Task: estimate the SevenNet-0 (machine-learned potential) result for La3Au4 [R-3].
Answer: formation energy from the elements -0.87 eV atom⁻¹

Q: What does DFT-PBE give for orthorhombic K<sub>2</sub>NiGaAs<sub>2</sub> [No. 64]?
A: The formation energy from the elements is -0.33 eV atom⁻¹.

Q: What does DFT (r2SCAN) give for tetragonal Ti<sub>4</sub>AlSi<sub>3</sub> [No. 139]?
A: The formation energy from the elements is -0.52 eV atom⁻¹.

Q: What does DFT-PBEsol give for Mg4S3Te [Cm]?
A: The formation energy from the elements is -1.23 eV atom⁻¹.

Q: What does RPBE give for orthorhombic GeSc<sub>2</sub>Te<sub>4</sub> [No. 66] (remark: doubtful: it includes the strain energy of another functional's geometry)?
A: The formation energy from the elements is -0.79 eV atom⁻¹.

Task: estimate the DFT-PBE result for monoclinic Ag<sub>2</sub>CuSn [No. 6].
Answer: formation energy from the elements 0.03 eV atom⁻¹

Task: estimate the PET-OMat-S (machine-learned potential) result for monoclinic Fe<sub>3</sub>CoPd<sub>3</sub> [No. 8].
Answer: formation energy from the elements 0.00 eV atom⁻¹

Task: estimate the LAK result for hexagonal SnWS<sub>4</sub> [No. 187] (remark: doubtful: it includes the strain energy of another functional's geometry).
Answer: formation energy from the elements -0.38 eV atom⁻¹

Q: What does rSCAN give for 1T-CrTe2 [P-3m1] (remark: doubtful: it includes the strain energy of another functional's geometry)?
A: The formation energy from the elements is -0.34 eV atom⁻¹.

Q: What does r²SCAN+rVV10 give for trigonal ZrSSe [No. 156] (remark: doubtful: it includes the strain energy of another functional's geometry)?
A: The formation energy from the elements is -1.72 eV atom⁻¹.

Task: estimate the DFT-PBEsol result for half-Heusler NiScSb [F-43m].
Answer: formation energy from the elements -0.96 eV atom⁻¹

Q: What does DFT (r2SCAN) give for a 2D form of YGe<sub>2</sub>SbS<sub>5</sub>?
A: The formation energy from the elements is -0.77 eV atom⁻¹.

Q: What does PBE+U give for triclinic CsMnW<sub>2</sub>O<sub>8</sub> [No. 2]?
A: The formation energy from the elements is -2.15 eV atom⁻¹.

Task: estimate the PBEsol+D3 result for triclinic ordered Mg<sub>0.25</sub>Cd<sub>0.25</sub>Zn<sub>0.5</sub>O [No. 1].
Answer: formation energy from the elements -1.77 eV atom⁻¹

Q: What does DFT (r2SCAN) give for La2Ni8AlGa [P-6m2]?
A: The formation energy from the elements is -0.37 eV atom⁻¹.

Q: What does PET-MAD-S 1.6+D3(BJ) (machine-learned potential) give for tetragonal ordered Cd<sub>0.5</sub>Hg<sub>0.5</sub>Cl<sub>2</sub> [No. 115]?
A: The formation energy from the elements is -1.06 eV atom⁻¹.

Q: What does DFT-PBE give for orthorhombic Na<sub>2</sub>SeO<sub>4</sub> [No. 70]?
A: The formation energy from the elements is -1.37 eV atom⁻¹.
In experiments on it, the formation enthalpy is -258 kcal/mol (298 K).

Q: What does DFT-PBEsol give for rhombohedral Mg<sub>2</sub>TiSiO<sub>6</sub> [No. 148] (ordered, space group R-3, 0% unlike pairs)?
A: The formation energy from the elements is -2.94 eV atom⁻¹.

Q: What does MACE-MPA-0 (machine-learned potential) give for hexagonal Cu₉CeMg₂ [P6₃/mmc]?
A: The formation energy from the elements is -0.15 eV atom⁻¹.

Task: estimate the MACE-MPA-0 (machine-learned potential) result for orthorhombic RbLaPdO<sub>3</sub> [No. 44].
Answer: formation energy from the elements -1.94 eV atom⁻¹

Q: What does MACE-MPA-0 (machine-learned potential) give for orthorhombic ordered InP<sub>0.5</sub>As<sub>0.5</sub> [No. 46]?
A: The formation energy from the elements is -0.24 eV atom⁻¹.

Task: estimate the DFT (r2SCAN) result for monoclinic ZrGeO<sub>4</sub> [No. 4].
Answer: formation energy from the elements -2.71 eV atom⁻¹

Task: estimate the r²SCAN+rVV10 result for monoclinic ordered TiS<sub>0.25</sub>Se<sub>0.25</sub>Te<sub>1.5</sub> [No. 6] (remark: doubtful: it includes the strain energy of another functional's geometry).
Answer: formation energy from the elements -0.85 eV atom⁻¹

Task: estimate the MACE-MPA-0 (machine-learned potential) result for cubic ordered Mo<sub>0.25</sub>W<sub>0.75</sub> [No. 225].
Answer: formation energy from the elements 0.00 eV atom⁻¹

Task: estimate the PW91 result for rhombohedral AuAsO<sub>2</sub> [No. 166].
Answer: formation energy from the elements -0.47 eV atom⁻¹

Task: estimate the SevenNet-0 (machine-learned potential) result for trigonal Fe<sub>3</sub>Co<sub>2</sub>Pt [No. 164].
Answer: formation energy from the elements -0.11 eV atom⁻¹

Task: estimate the optB88-vdW result for MgCdW2O8 [P2] (remark: doubtful: it includes the strain energy of another functional's geometry).
Answer: formation energy from the elements -2.43 eV atom⁻¹

Task: estimate the DFT-PBE result for rhombohedral Ca<sub>3</sub>Ni<sub>2</sub>Ga<sub>7</sub> [No. 166].
Answer: formation energy from the elements -0.43 eV atom⁻¹

Task: estimate the DFT (LDA) result for hexagonal ordered W<sub>0.5</sub>Mo<sub>0.5</sub>S<sub>2</sub> [No. 187] (remark: doubtful: it includes the strain energy of another functional's geometry).
Answer: formation energy from the elements -1.06 eV atom⁻¹

Q: What does DFT-PBE give for hexagonal WMo<sub>2</sub>N<sub>3</sub> [No. 187] (remark: doubtful: it includes the strain energy of another functional's geometry)?
A: The formation energy from the elements is -0.33 eV atom⁻¹.

Task: estimate the DFT-PBEsol result for Li2GeWO6 [P4/m].
Answer: formation energy from the elements -1.98 eV atom⁻¹

Task: estimate the revTPSS result for WMo3S4Se4 [Pm] (remark: doubtful: it includes the strain energy of another functional's geometry).
Answer: formation energy from the elements -0.77 eV atom⁻¹